Computed values

Within HSE06 on r2SCAN geometries, an O atom (bonded to 2 In and 1 Zn; 2.97 Å from the defect) at interstitial H (charge -1; as a hydroxyl; nearest metals Zn at 2.4 Å, Zn at 2.5 Å, In at 2.6 Å, In at 2.8 Å and In at 3.0 Å) in amorphous InGaZnO_x (In/Ga/Zn molar ratio 2/1/1) (remark: such values missed their lab check; a learned potential made the glass; metals trap two of the electrons, and in HSE06 such forms are almost never as stable as charge +1) is found to have a ¹⁷O C_Q of 5.21 MHz.